Simulation summary

- tetragonal Ba<sub>2</sub>AuSb (barium gold antimonide) [P4/mmm, tetragonal], La dopant on a Ba site (LaBa), 1 in 16: r²SCAN substitutional energy -0.1 eV
- triclinic KCN<sub>6</sub>O<sub>2</sub> [P-1, triclinic], B dopant on a C site (BC), 1 in 4: HSE substitutional energy 0.3 eV
- trigonal intermetallic Pt<sub>2</sub>Al<sub>3</sub> [P-3m1, trigonal], Na dopant on an Al site (NaAl) (6-fold site), 1 in 18: GGA-PBEsol substitutional energy 2.2 eV
- hexagonal ordered ScTe<sub>0.5</sub>Se<sub>0.5</sub> [P6<sub>3</sub>/mmc, hexagonal], Cl dopant on a Te site (ClTe), 1 in 8: LDA (remark: doubtful: it includes the strain energy of another functional's geometry) substitutional energy 0.0 eV
- InAl5N3P3 [P3m1], Ge substituting for P (next to 3 Al and 1 In), 1 in 12: HSE (remark: doubtful) substitutional energy 2.1 eV
- L12 Pt<sub>3</sub>In, Bi dopant on an In site (BiIn), 1 in 8: MACE-MPA-0 (machine-learned potential) substitutional energy 1.2 eV
- thortveitite-type Sc<sub>2</sub>Si<sub>2</sub>O<sub>7</sub>, Se dopant on a Si site (SeSi), 1 in 8: PET-OMat-S (machine-learned potential) substitutional energy 7.9 eV
- tetragonal Nb<sub>2</sub>MoSi<sub>2</sub> (niobium molybdenum silicide) [P4/mbm, tetragonal], W dopant on a Mo site (WMo), 1 in 6: r²SCAN substitutional energy 0.3 eV
- InGaO<sub>3</sub> II, Al dopant on an In site (AlIn), 1 in 8: LDA (remark: doubtful: it includes the strain energy of another functional's geometry) substitutional energy -3.1 eV
- monoclinic LaZr<sub>2</sub>CrN<sub>4</sub> (lanthanum zirconium chromium nitride) [P2<sub>1</sub>/m, monoclinic], O dopant on a N site (ON) (next to 1 Cr), 1 in 16: r²SCAN substitutional energy -1.9 eV
- wurtz-kesterite Li<sub>2</sub>CoSnS<sub>4</sub>, Sb dopant on a Co site (SbCo), 1 in 4: MACE-MPA-0 (machine-learned potential) substitutional energy 0.5 eV
- monoclinic Na<sub>4</sub>MgSi<sub>2</sub>Se<sub>6</sub> [C2, monoclinic], In dopant on a Si site (InSi), 1 in 4: GGA-PBEsol substitutional energy 1.4 eV